DFT results

With r²SCAN, we obtain for Ca3Au4Al4 in Immm a density of states at the Fermi level of 0.42 per eV per atom.